Calculated properties

| compound | symmetry | system | theory | remark | result |
|---|---|---|---|---|---|
| LaRu3B2 | P6/mmm, #191 | relaxed using the r2SCAN functional | HSE06 | - | mean Fermi velocity 5.16 ×10⁵ m/s |
| gallium nitride (GaN) | P6_3mc, #186 | WZ, [10-10] compression, other σ_ij = 0 | r2SCAN | not checked against measurements | ideal compressive strength (first peak of the true stress) 37.5 GPa; engineering compressive strain at the peak stress 16 %; ratio of the ideal strength to the Young's modulus 0.124 |